Computed values

We ran r²SCAN+rVV10 with HSE06 band edges on a vacant Ag site (Va_Ag) in AgCuInGaTe4 (No. 82) (under the most favorable growth conditions for the defect) and found that its defect formation energy ΔH_D,q (q = 0, E_F = E_V) is 0.47 eV and its defect formation energy ΔH_D,q (q = -1, E_F = E_V) is 0.49 eV.